First-principles data

We ran HSE06 on r²SCAN geometries on an O atom (bonded to 2 Ga and 1 Zn; 2.77 Å from the defect) at interstitial H (charge -1; as H on metal; nearest metals Ga at 1.6 Å, Ga at 2.1 Å, Zn at 3.3 Å, In at 3.3 Å and Ga at 3.3 Å) in a-InGaZnO4 (remark: such values missed their lab check; a learned potential made the glass; usually not the lowest form at this charge) and found that its quadrupole coupling C_Q of ¹⁷O is 3.34 MHz.